Simulation summary

Formula & Space group & System & Method & Result \\
\hline
Ba2RhGa & R3m & - & r2SCAN+rVV10 & ΔH_f -0.5 eV/atom \\
cubic Sc₂NiAl & #225 & no spin & r2SCAN+rVV10 & crystallographic density D_x 4.16 g/cm³; atomisation energy per atom 4.67 eV/atom; density of states at the Fermi energy 0.623 per eV per atom \\
hexagonal AlZr₄N₃(101̄2) slab & #194 & - & r²SCAN & E_vac − E_F 3.0 eV \\
tetragonal NiPd₁₁Zn₄ & #111 & - & r²SCAN & compression modulus 169 GPa \\